Calculated properties

r2SCAN+rVV10 predicts that cubic Ba2S6TaY (#225) has an electrons per atom (filled shells, Ba 5p) of 6.0, a band centre from the valence band top (filled shells, Ba 5p) of -12.96 eV, an electrons per atom (filled shells, Y 4d) of 2.1, an electrons per atom (filled shells, Ta 5d) of 3.5, an electrons per atom (filled shells, S 3p) of 4.9 and a band centre from the valence band top (filled shells, S 3p) of -2.32 eV.

r²SCAN predicts that BaZn2SnGe (I4mm) has an electrons per atom (filled shells, Sn 5p) of 3.8, a band centre from the Fermi level (filled shells, Sn 5p) of -2.75 eV, an electrons per atom (filled shells, Ge 4s) of 1.7, a band centre from the Fermi level (filled shells, Ge 4s) of -8.69 eV, an electrons per atom (filled shells, Ge 4p) of 3.8 and a band centre from the Fermi level (filled shells, Ge 4p) of -2.86 eV.